Computed values

Compound, Space group, Functional, Remark, E_form [eV/atom]
BaPb3S4, No. 65, PET-OMAD-S (machine-learned potential), -, -0.9
ZnSnBi2, No. 122, DFT (LDA), doubtful: it includes the strain energy of another functional's geometry, 0.1
L12 PdCu3, Pm-3m, BEEF-vdW, doubtful: it includes the strain energy of another functional's geometry, -0.1
Zr4AuGe, No. 97, DFT (LDA), -, -0.6